Simulation summary

We ran r²SCAN, of the electrons alone, at long wavelengths on CuBe2BS4 (Pmc2_1) and found that its n_max − n_min is 0.024 and its refraction index is 2.485.

We ran HSE06+D3, of the electrons alone, at long wavelengths on AuAlTe2 (I-42d) and found that its n_max − n_min is 0.035 and its refraction index is 3.036.

When CaMgZn2O4 (Cmc2_1) is calculated with r²SCAN, of the electrons alone, at long wavelengths, the n_max − n_min is 0.045 and the refraction index is 1.877.

When LuMgAuS3 (R3m) is calculated with HSEsol, of the electrons alone, at long wavelengths, the n_max − n_min is 0.172 and the refraction index is 2.200.